First-principles data

rMS-RPBEl predicts that Ca2O4V in Pbam (ferromagnetic configuration) (remark: doubtful: it includes the strain energy of another functional's geometry) has a formation energy of -2.62 eV/atom. r²SCAN gives Cu4O5U in I4/m a formation energy of -1.39 eV/atom. PET-OMat-S (machine-learned potential) gives GeLi2Se4Sr in I-42m a formation energy of -1.13 eV/atom. PET-OMAD-S+D3(BJ) (machine-learned potential) gives C6H21GaN3P in Cc a formation energy of -0.15 eV/atom. WC gives Al2MoO6 in P-31m a formation energy of -2.57 eV/atom. LDA predicts that AsB3InP3 in Cm (remark: doubtful: it includes the strain energy of another functional's geometry) has a formation energy of 0.09 eV/atom. When Sb4O6 (cubic, Fd-3m) is measured, the formation enthalpy is -1440.6 kJ/mol (298 K). MACE-MPA-0 (machine-learned potential) gives Sb2O3 (antimony(III) oxide) in Cmcm (remark: doubtful: it includes the strain energy of another functional's geometry) a formation energy of -1.22 eV/atom. PET-OMat-S (machine-learned potential) gives Co6NbW in P-3m1 a formation energy of -0.14 eV/atom. PET-OMat-S (machine-learned potential) gives HfSe6Sn2 in C2/m (remark: doubtful: it includes the strain energy of another functional's geometry) a formation energy of -0.63 eV/atom. optB88-vdW predicts that BiI6KMg in P312 has a formation energy of -1.44 eV/atom. HSE06 gives IrMo4Ni2Rh in P4/mmm a formation energy of -0.05 eV/atom. vdW-DF predicts that Pt5NiSb in P4/mmm (remark: doubtful: it includes the strain energy of another functional's geometry) has a formation energy of 0.02 eV/atom.